Calculated properties

Calculations on CaPd4Zn2 [Fmmm] with r²SCAN yield a mean Bader charge on calcium atoms of 1.40 e, a mean Bader charge on palladium atoms of -0.48 e and a mean Bader charge on zinc atoms of 0.25 e. Calculations on bridgmanite (magnesium metasilicate) [Pnma] with r²SCAN yield an effective hole mass parallel to b of 1.1 m_0, an a-axis hole mass m_h,a of 3.4 m_0 and a c-axis hole effective mass of 6.1 m_0. With r²SCAN, we obtain for Y2RhAs [Amm2] an interband contribution to ε_2 at 3 eV of 14 and an interband contribution to ε_2 at 5 eV of 9.8. With r2SCAN shifted to the HSE06 gap, we obtain for LuGaO3 [P63cm] an ordinary index n_o at 589 nm (E ⊥ c) of 1.96 and a refractive index n_c at 589 nm of 1.95. Calculations on BiAuTe2 [R-3m] with r2SCAN+rVV10 yield a cell volume per atom of 38.2 Å3/atom. With r²SCAN, we obtain for Ca2AuZn6 [P-3m1] a ħω_p (intraband, unscreened) of 5.35 eV, a lowest of the three principal unscreened plasma energies of 4.93 eV, a lowest plasmon energy of 11.37 eV, a localized surface plasmon resonance quality factor −ε_1/ε_2 at 633 nm of 1.3, a solar absorptance α_s (opaque) of 23 % and a luminous transmittance T_lum for a 10 nm thin film of 26 %. Calculations on Tl2SrTa2O7 [I4/mmm] with r²SCAN yield a minimum Ta–O interatomic distance of 1.87 Å, a minimum Sr–O interatomic distance of 2.75 Å and a minimum Tl–O interatomic distance of 2.86 Å. With r2SCAN+rVV10, we obtain for S2O5F2 [P-42_1c] a formation energy of -1.45 eV per atom.